crystal & system & method & remark & result \\
\hline
α-cristobalite SiO$_{2}$(101) surface with 4.9 single silanol groups per nm² & band of the bend of OH bonded to In and Si (one mode per cell) at the reacting site after the step O-SiMe3* + InMe3 → O-InMe2* + SiMe4 (earlier: SiMe3(NMe2) binds at O-H and loses NMe2 as HNMe2), cell area 1.6 nm² & DFT-PBEsol & not checked against measurements; another conformer than in r2SCAN+rVV10; the product may have lower forms & absolute IR intensity A per cell (E-field perpendicular to the surface) 48 km/mol \\
bare Ge(100), with buckled dimers (p(2×2)) & band of the antisymmetric C-H stretch of CH3 bonded to N (the lower in wavenumber of 2 such; one mode per cell) at the reacting site after the step Hf(NEtMe)4 → Hf(NEtMe)3* + NEtMe*, 1.3 nm² cell & r²SCAN+rVV10 & not checked against measurements; the product may have lower forms & absolute IR intensity A per cell (E-field perpendicular to the surface) 0.3 km/mol \\
OH-terminated amorphous InGaZnO$_{4}$ (6.9 OH nm⁻²) & band of the rock of CH3 bonded to C (mixed with the twist of CH2 bonded to C and Zn; the lower in wavenumber of 2 such; 2 modes per cell) at the reacting site before the step O-H* + O-ZnEt* → (O)2Zn* + C2H6 (earlier: ZnEt2 binds at O-H and loses Et as C2H6), cell area 1.2 nm² & DFT-PBEsol & not checked against measurements; one small patch, and a learned potential made the glass; rough, from few k-points & IR band intensity per simulation cell (sum over both field directions parallel to the surface) 8.1 km/mol \\
α-Al$_{2}$O$_{3}$(0001) (hydroxylated, bridging OH: 15.3 nm⁻²) & band of the Al-O stretch of OH bonded to two Al (3 modes per cell) at the reacting site after the step O-H* + HfCl4 → O-HfCl3* + HCl, cell area 1.4 nm² & DFT-PBEsol & not checked against measurements; the product may have lower forms; less sure, as it couples to atoms that were held; rough, from few k-points & IR band intensity per simulation cell (sum over both field directions parallel to the surface) 540 km/mol \\
(110)-oriented silicon with hydrogen surface termination outside the reaction site & band of the antisymmetric Ge-H stretch of GeH3 bonded to Ge (2 modes per cell) at the reacting site after the step Ge2H6(g) → GeH3* + GeH3* (at two bonded surface atoms (bare Ge and bare Ge)), cell area 1.3 nm² & DFT-PBEsol & not checked against measurements; the product may have lower forms & absolute IR intensity A per cell (E-field perpendicular to the surface) 5.0 km/mol \\
Si$_{3}$N$_{4}$ (amorphous, surface NH$_{2}$: 4.3 nm⁻², surface NH: 4.3 nm⁻²) & band of the antisymmetric N-H stretch of weakly hydrogen-bonded NH2 bonded to Si (mixed with the symmetric N-H stretch of hydrogen-bonded NH2 bonded to Si; one mode per cell) at the reacting site before the step N-H* + SiMe3(NMe2) → N-SiMe3* + HNMe2, cell area 1.2 nm² & r²SCAN+rVV10 & not checked against measurements; one small patch, and a learned potential made the glass & absolute IR intensity A per cell (E-field perpendicular to the surface) 2.8 km/mol \\
bare Ir(111) & band of the antisymmetric C-H stretch of CH3 bonded to N (the 2nd highest in wavenumber of 3 such; 8 modes per cell) at the reacting site after the step Hf(NMe2)4 → Hf(NMe2)3* + NMe2*, 1.0 nm² cell & r²SCAN+rVV10 & not checked against measurements; the product may have lower forms & absolute IR intensity A per cell (E-field perpendicular to the surface) 40 km/mol \\
H-terminated Si$_{0.5}$Ge$_{0.5}$(100)-(2×1) (one H per dimer atom) & band of the torsion of CH3 bonded to C (mixed with the motion of the slab's own bonds; one mode per cell) at the reacting site after the step Si-H* + Hf(NEtMe)4 → Si-Hf(NEtMe)3* + HNEtMe, cell area 1.2 nm² & rev-vdW-DF2 & not checked against measurements; one random arrangement of the alloy; the product may have lower forms; less sure, as it couples to atoms that were held & absolute IR intensity A per cell (E-field perpendicular to the surface) 0.1 km/mol \\